Computed values

r2SCAN+rVV10 gives non-crystalline aluminum titanium oxide (Ti/(Al+Ti) = 0.31) (remark: a learned potential made the glass) a harmonic heat capacity (100 K) of 0.221 J/(g K), a harmonic heat capacity (150 K) of 0.388 J/(g K), a harmonic heat capacity (200 K) of 0.532 J/(g K), a harmonic heat capacity (250 K) of 0.648 J/(g K), a harmonic heat capacity (300 K) of 0.738 J/(g K) and a harmonic heat capacity (400 K) of 0.861 J/(g K).
r2SCAN+rVV10 gives non-crystalline SiBaON (29.3 at.% Si, 13.2 at.% Ba, 28.7 at.% O and 28.7 at.% N) (remark: a learned potential made the glass) a harmonic heat capacity (100 K) of 0.189 J/(g K), a harmonic heat capacity (150 K) of 0.276 J/(g K), a harmonic heat capacity (200 K) of 0.349 J/(g K), a harmonic heat capacity (250 K) of 0.410 J/(g K), a harmonic heat capacity (300 K) of 0.460 J/(g K) and a harmonic heat capacity (400 K) of 0.535 J/(g K).
r2SCAN+rVV10 gives non-crystalline Si₀.₉₂₂N₀.₀₇₈:H (10 at.% H, 2.344 g/cc) (remark: a learned potential made the glass) a harmonic heat capacity (100 K) of 0.291 J/(g K), a harmonic heat capacity (150 K) of 0.459 J/(g K), a harmonic heat capacity (200 K) of 0.590 J/(g K), a harmonic heat capacity (250 K) of 0.685 J/(g K), a harmonic heat capacity (300 K) of 0.753 J/(g K) and a harmonic heat capacity (400 K) of 0.839 J/(g K).
r2SCAN+rVV10 predicts that non-crystalline HfYON (30.8 at.% Hf, 8.7 at.% Y, 32.1 at.% O and 28.4 at.% N) (remark: a learned potential made the glass) has a harmonic heat capacity (500 K) of 0.311 J/(g K) and a harmonic heat capacity (600 K) of 0.321 J/(g K).
r2SCAN+rVV10 predicts that amorphous B70P30 oxide (remark: a learned potential made the glass) has a harmonic heat capacity (500 K) of 1.11 J/(g K) and a harmonic heat capacity (600 K) of 1.20 J/(g K).
r2SCAN+rVV10 predicts that non-crystalline zirconium yttrium tantalum oxide (Y/(Zr+Y+Ta) = 0.31, Ta/(Zr+Y+Ta) = 0.1) (remark: a learned potential made the glass) has a harmonic heat capacity (100 K) of 0.170 J/(g K), a harmonic heat capacity (150 K) of 0.265 J/(g K), a harmonic heat capacity (200 K) of 0.338 J/(g K), a harmonic heat capacity (250 K) of 0.390 J/(g K), a harmonic heat capacity (300 K) of 0.428 J/(g K) and a harmonic heat capacity (400 K) of 0.475 J/(g K).
r2SCAN+rVV10 gives non-crystalline In–Sb–Se (6 at.% In, 13 at.% Sb and 81 at.% Se) (remark: a learned potential made the glass) a harmonic heat capacity (500 K) of 0.284 J/(g K) and a harmonic heat capacity (600 K) of 0.285 J/(g K).
r2SCAN+rVV10 gives amorphous Ta54Ti36Si10 oxide (remark: a learned potential made the glass) a harmonic heat capacity (500 K) of 0.459 J/(g K) and a harmonic heat capacity (600 K) of 0.478 J/(g K).
r2SCAN meta-GGA predicts that non-crystalline Ta–B–N (50 at.% Ta, 22 at.% B and 28 at.% N) (remark: a learned potential made the glass) has a harmonic heat capacity (100 K) of 0.0998 J/(g K), a harmonic heat capacity (150 K) of 0.135 J/(g K), a harmonic heat capacity (200 K) of 0.162 J/(g K), a harmonic heat capacity (250 K) of 0.183 J/(g K), a harmonic heat capacity (300 K) of 0.199 J/(g K) and a harmonic heat capacity (400 K) of 0.219 J/(g K).
r2SCAN+rVV10 predicts that amorphous Hf89Al11 oxynitride with 5% N (remark: a learned potential made the glass) has a harmonic heat capacity (100 K) of 0.116 J/(g K), a harmonic heat capacity (150 K) of 0.173 J/(g K), a harmonic heat capacity (200 K) of 0.219 J/(g K), a harmonic heat capacity (250 K) of 0.255 J/(g K), a harmonic heat capacity (300 K) of 0.280 J/(g K) and a harmonic heat capacity (400 K) of 0.314 J/(g K).
r2SCAN+rVV10 gives amorphous C52Si25H23 at 2.574 g/cm³ (remark: a learned potential made the glass) a harmonic heat capacity (100 K) of 0.171 J/(g K), a harmonic heat capacity (150 K) of 0.337 J/(g K), a harmonic heat capacity (200 K) of 0.504 J/(g K), a harmonic heat capacity (250 K) of 0.661 J/(g K), a harmonic heat capacity (300 K) of 0.802 J/(g K) and a harmonic heat capacity (400 K) of 1.03 J/(g K).
r2SCAN+rVV10 predicts that non-crystalline SiCaON (31.4 at.% Si, 8.3 at.% Ca, 38.6 at.% O and 21.7 at.% N) (remark: a learned potential made the glass) has a harmonic heat capacity (500 K) of 0.932 J/(g K) and a harmonic heat capacity (600 K) of 0.991 J/(g K).
r2SCAN+rVV10 predicts that non-crystalline SiBC (atomic ratio Si:B:C = 70:13:17, 2.531 g/cc) (remark: a learned potential made the glass) has a harmonic heat capacity (100 K) of 0.262 J/(g K), a harmonic heat capacity (150 K) of 0.439 J/(g K), a harmonic heat capacity (200 K) of 0.580 J/(g K), a harmonic heat capacity (250 K) of 0.688 J/(g K), a harmonic heat capacity (300 K) of 0.769 J/(g K) and a harmonic heat capacity (400 K) of 0.875 J/(g K).
r2SCAN+rVV10 predicts that amorphous Hf64Lu30Ti6 oxide (remark: a learned potential made the glass) has a harmonic heat capacity (100 K) of 0.119 J/(g K), a harmonic heat capacity (150 K) of 0.175 J/(g K), a harmonic heat capacity (200 K) of 0.218 J/(g K), a harmonic heat capacity (250 K) of 0.251 J/(g K), a harmonic heat capacity (300 K) of 0.274 J/(g K) and a harmonic heat capacity (400 K) of 0.304 J/(g K).
r2SCAN+rVV10 gives non-crystalline aluminum silicon barium oxide (Si/(Al+Si+Ba) = 0.35, Ba/(Al+Si+Ba) = 0.26) (remark: a learned potential made the glass) a harmonic heat capacity (500 K) of 0.655 J/(g K) and a harmonic heat capacity (600 K) of 0.689 J/(g K).
r2SCAN+rVV10 predicts that non-crystalline silicon sodium oxide (Na/(Si+Na) = 0.24) (remark: a learned potential made the glass; the cells have voids) has a harmonic heat capacity (100 K) of 0.313 J/(g K), a harmonic heat capacity (150 K) of 0.468 J/(g K), a harmonic heat capacity (200 K) of 0.593 J/(g K), a harmonic heat capacity (250 K) of 0.695 J/(g K), a harmonic heat capacity (300 K) of 0.779 J/(g K) and a harmonic heat capacity (400 K) of 0.908 J/(g K).
r2SCAN+rVV10 predicts that amorphous Hf56Al35Si9 oxynitride with 30% N (remark: a learned potential made the glass) has a harmonic heat capacity (500 K) of 0.407 J/(g K) and a harmonic heat capacity (600 K) of 0.425 J/(g K).
r2SCAN+rVV10 predicts that non-crystalline HfBaON (26.8 at.% Hf, 14.4 at.% Ba, 40.6 at.% O and 18.2 at.% N) (remark: a learned potential made the glass) has a harmonic heat capacity (500 K) of 0.297 J/(g K) and a harmonic heat capacity (600 K) of 0.305 J/(g K).
r2SCAN+rVV10 predicts that non-crystalline AlLaON (33 at.% Al, 12.2 at.% La, 29.1 at.% O and 25.8 at.% N) (remark: a learned potential made the glass) has a harmonic heat capacity (100 K) of 0.182 J/(g K), a harmonic heat capacity (150 K) of 0.288 J/(g K), a harmonic heat capacity (200 K) of 0.378 J/(g K), a harmonic heat capacity (250 K) of 0.451 J/(g K), a harmonic heat capacity (300 K) of 0.507 J/(g K) and a harmonic heat capacity (400 K) of 0.583 J/(g K).
r2SCAN+rVV10 predicts that non-crystalline Ge–Sb–Te–Se (29 at.% Ge, 19 at.% Sb, 23 at.% Te and 29 at.% Se) (remark: a learned potential made the glass) has a harmonic heat capacity (500 K) of 0.255 J/(g K) and a harmonic heat capacity (600 K) of 0.256 J/(g K).
r2SCAN+rVV10 gives non-crystalline Ti-Te-O (cation ratio Ti:Te = 85:15) (remark: a learned potential made the glass) a harmonic heat capacity (500 K) of 0.716 J/(g K) and a harmonic heat capacity (600 K) of 0.743 J/(g K).
r2SCAN+rVV10 gives amorphous Hf85Si15 oxynitride with 42% N (remark: a learned potential made the glass) a harmonic heat capacity (500 K) of 0.320 J/(g K) and a harmonic heat capacity (600 K) of 0.332 J/(g K).
r2SCAN+rVV10 gives amorphous Al62P25Na13 oxide (remark: a learned potential made the glass) a harmonic heat capacity (100 K) of 0.279 J/(g K), a harmonic heat capacity (150 K) of 0.441 J/(g K), a harmonic heat capacity (200 K) of 0.577 J/(g K), a harmonic heat capacity (250 K) of 0.688 J/(g K), a harmonic heat capacity (300 K) of 0.779 J/(g K) and a harmonic heat capacity (400 K) of 0.911 J/(g K).
r2SCAN meta-GGA gives a-Co–Sc–B–P (55 at.% Co, 6 at.% Sc, 30 at.% B and 9 at.% P) (remark: a learned potential made the glass) a harmonic heat capacity (500 K) of 0.556 J/(g K) and a harmonic heat capacity (600 K) of 0.570 J/(g K).
r2SCAN+rVV10 gives non-crystalline As–Se–S (5 at.% As, 51 at.% Se and 44 at.% S) (remark: a learned potential made the glass) a harmonic heat capacity (100 K) of 0.270 J/(g K), a harmonic heat capacity (150 K) of 0.328 J/(g K), a harmonic heat capacity (200 K) of 0.362 J/(g K), a harmonic heat capacity (250 K) of 0.382 J/(g K), a harmonic heat capacity (300 K) of 0.394 J/(g K) and a harmonic heat capacity (400 K) of 0.408 J/(g K).
r2SCAN+rVV10 gives non-crystalline hafnium aluminum zirconium oxide (Al/(Hf+Al+Zr) = 0.32, Zr/(Hf+Al+Zr) = 0.16) (remark: a learned potential made the glass) a harmonic heat capacity (500 K) of 0.427 J/(g K) and a harmonic heat capacity (600 K) of 0.443 J/(g K).
r2SCAN+rVV10 predicts that non-crystalline In-Sn-O (cation ratio In:Sn = 68:32) (remark: a learned potential made the glass) has a harmonic heat capacity (100 K) of 0.162 J/(g K), a harmonic heat capacity (150 K) of 0.236 J/(g K), a harmonic heat capacity (200 K) of 0.292 J/(g K), a harmonic heat capacity (250 K) of 0.334 J/(g K), a harmonic heat capacity (300 K) of 0.364 J/(g K) and a harmonic heat capacity (400 K) of 0.401 J/(g K).
r2SCAN+rVV10 predicts that non-crystalline Ge–Si–Te–Se (5 at.% Ge, 7 at.% Si, 61 at.% Te and 27 at.% Se) (remark: a learned potential made the glass) has a harmonic heat capacity (100 K) of 0.182 J/(g K), a harmonic heat capacity (150 K) of 0.206 J/(g K), a harmonic heat capacity (200 K) of 0.217 J/(g K), a harmonic heat capacity (250 K) of 0.224 J/(g K), a harmonic heat capacity (300 K) of 0.228 J/(g K) and a harmonic heat capacity (400 K) of 0.232 J/(g K).
r2SCAN+rVV10 gives non-crystalline Ge–Sb–Te–S (19 at.% Ge, 36 at.% Sb, 28 at.% Te and 17 at.% S) (remark: a learned potential made the glass) a harmonic heat capacity (100 K) of 0.189 J/(g K), a harmonic heat capacity (150 K) of 0.217 J/(g K), a harmonic heat capacity (200 K) of 0.231 J/(g K), a harmonic heat capacity (250 K) of 0.238 J/(g K), a harmonic heat capacity (300 K) of 0.242 J/(g K) and a harmonic heat capacity (400 K) of 0.246 J/(g K).
r2SCAN+rVV10 predicts that amorphous Al52Hf32Si16 oxynitride with 10% N (remark: a learned potential made the glass) has a harmonic heat capacity (500 K) of 0.549 J/(g K) and a harmonic heat capacity (600 K) of 0.576 J/(g K).
r2SCAN+rVV10 gives amorphous Zr50La30Hf20 oxide (remark: a learned potential made the glass) a harmonic heat capacity (500 K) of 0.423 J/(g K) and a harmonic heat capacity (600 K) of 0.435 J/(g K).
r2SCAN+rVV10 gives non-crystalline niobium lanthanum silicon oxide (La/(Nb+La+Si) = 0.2, Si/(Nb+La+Si) = 0.07) (remark: a learned potential made the glass) a harmonic heat capacity (500 K) of 0.536 J/(g K) and a harmonic heat capacity (600 K) of 0.556 J/(g K).